DFT results

## a-Al2O3 with a surface OH coverage of 7.2 per nm², reaction O-H* + ZnEt2 → O-ZnEt* + C2H6 (ZnEt2 = diethylzinc) at a full inhibitor layer of (dimethylamino)trimethylsilane (bound by SiMe3(NMe2) + H* → SiC3H9* + C2H7N; 2.7 per nm²), 1.11 nm² periodic slab, gas held at 10 Pa
transition-state theory on optB88-vdW//r2SCAN+rVV10 results
remark: not checked against measurements; one patch of a glass that a learned potential made; the slab has a lower form; with estimated vibrations
log10 of the net rate per site in s⁻¹ at 150 °C, ignoring competing reactions: 0.1
log10 of the net rate per site in s⁻¹ at 250 °C, ignoring competing reactions: -0.1
log10 of the net rate per site in s⁻¹ at 350 °C, ignoring competing reactions: -0.2

## amorphous MoO3, OH coverage 4.1 nm⁻² (native MoOx model), reaction C2H3O2* + H2 → AcOH + H* at a full inhibitor layer of acetic acid (bound by AcOH + OH* → C2H3O2* + H2O; 4.1 per nm²), 1.46 nm² surface unit cell
ωB97M-V//r2SCAN+rVV10 results
remark: r2SCAN+rVV10 missed its lab check on layers' densities and losses; from a constrained structure, not a true saddle; one patch of a glass that a learned potential made; the reference surface relaxed to a lower form
reaction barrier from the adsorbed state: 1.33 eV
apparent activation energy relative to the separated reactants: 1.26 eV

## Si0.5Ge0.5(100) with OH on each dimer's Si and H on its Ge, on alternate sides of the row, reaction MoO2Cl2 → MoO2Cl* + Cl* (opening one of the surface's Si-Ge bonds), 1.22 nm² periodic slab, gas held at 10 Pa
transition-state theory on r2SCAN+rVV10 results
remark: this method missed its lab check on sticking probabilities; a lower, reacted state exists; a structure isn't fully relaxed; its electronic state is in doubt; one random arrangement of the alloy; other bonds change too; the product can fall back, so it assumes a further step that takes 1 s; with estimated vibrations
log10 of the net rate per site in s⁻¹ at 150 °C, ignoring competing reactions: -3.7
log10 of the net rate per site in s⁻¹ at 250 °C, ignoring competing reactions: -5.7
log10 of the net rate per site in s⁻¹ at 350 °C, ignoring competing reactions: -7.0
log10 of the net rate per site in s⁻¹ at 450 °C, ignoring competing reactions: -8.0

## amorphous HfO2 with 6.7 OH per nm², reaction [C6H6N]* + Hf(NO3)4 → NO3* + [C6H6N]Hf(NO3)3 at a full inhibitor layer of aniline (bound by aniline + OH* → C6H6N* + H2O; 4.2 per nm²), 1.19 nm² cell
optB88-vdW//r2SCAN+rVV10 results
remark: not checked against measurements; from a constrained structure, not a true saddle; one patch of a glass that a learned potential made; the true top may be higher
apparent activation energy relative to the separated reactants: 0.76 eV

## amorphous SiO2 with 4.1 OH per nm², reaction O-H* + MoO2Cl2 → O-MoO2Cl* + HCl at a full inhibitor layer of octylphosphonic acid (bound by OctPO3H2 + OH* → PC8H18O3* + H2O; 4.1 per nm²), less one molecule per cell,, 1.45 nm² cell, gas at 10 Pa
transition-state theory on rev-vdW-DF2//r2SCAN+rVV10 results
remark: not checked against measurements; from a constrained structure, not a true saddle; one patch of a glass that a learned potential made; the reference layer relaxed to a lower form; the separated products may be too high; the slab has a lower form; the top may be a constrained point on the way into the layer; with estimated vibrations
log10 of the net rate per site in s⁻¹ at 250 °C, ignoring competing reactions: -0.8
log10 of the net rate per site in s⁻¹ at 400 °C, ignoring competing reactions: -0.8
log10 of the net rate per site in s⁻¹ at 550 °C, ignoring competing reactions: -0.8

## amorphous TiO2 with 4.1 OH per nm² after RuCpEt(CO)2 chemisorption by O-H* + RuCpEt(CO)2 → O-Ru(C5H5)(CO)2* + C2H6, reaction Ru(C5H5)(CO)2* + H2 → RuH(C5H5)(CO)2* + H* (with that H on an atom that held the fragment), 1.46 nm² surface unit cell
r2SCAN+rVV10 results
remark: not checked against measurements; a product has no bond to the surface, and might desorb; one patch of a glass that a learned potential made; other bonds change too
ΔEr for forming the adsorbed products from the non-interacting reactants: -0.61 eV

## clean Cu(111) surface, reaction HfCp2Me2 → HfC11H13* + CH3* (HfCp2Me2 = bis(cyclopentadienyl)dimethylhafnium) at a full inhibitor layer of butanethiol (bound by BuSH → C4H9S* + ½ H2; 6.1 per nm²), less one molecule per cell,, 1.48 nm² periodic slab, gas held at 10 Pa
transition-state theory on optB88-vdW//r2SCAN+rVV10 results
remark: not checked against measurements; a surface atom is drawn up, over an unknown barrier; from a constrained structure, not a true saddle; the final products' energy is unknown; the inhibitors move aside, over an unknown barrier; with estimated vibrations
log10 of the net rate per site in s⁻¹ at 150 °C, ignoring competing reactions: -57.6
log10 of the net rate per site in s⁻¹ at 250 °C, ignoring competing reactions: -46.9
log10 of the net rate per site in s⁻¹ at 350 °C, ignoring competing reactions: -39.7

## TiN(111), with a full layer of O in the places of the next N, and H on one O in three, reaction O-H* + HfCl4 → O-HfCl3* + HCl at a full inhibitor layer of 3-hexyne (bound by hexyne + H* → C6H11*; 3.1 per nm²), less one molecule per cell,, 1.62 nm² cell, gas at 10 Pa
transition-state theory on r2SCAN+rVV10 results
remark: not checked against measurements; the top may be a constrained point on the way into the layer; with estimated vibrations
Arrhenius activation energy of the surface reaction starting from the adsorbed state at 250 °C: 0.31 eV
log10(A / s⁻¹) for the reaction from the adsorbed state at 250 °C: 10.9
log10 k_fwd (k_fwd in s⁻¹, adsorbed reactant) at 250 °C: 7.9
log10 of the reverse rate constant in s⁻¹ at 250 °C: 3.8
log10 of the fraction of impinging molecules that react at 250 °C: -4.2